Simulation summary

[HSE06] CaHfN2 [R-3m], Cd substituting for Ca, 1 in 16: substitution energy E_sub = 3.1 eV
[HSE06] HgZn₅S₄Se₂ [P3m1], P_{S} center (site 1 of 4), 1 in every 16 substituted: calculated energy separation between the highest filled and lowest empty states = 0.000 eV
[vdW-DF2] RbPtO₆I(112̄0) slab [P312], 5.2-Å-thick slab (remark: doubtful: it includes the strain energy of another functional's geometry): E_surf = 0.4 J/m²
[LDA] Sc8Se3S3 [C2/m]: D(E) averaged from about 0.4 eV below to about 0.4 eV above EF = 0.591 states/eV per atom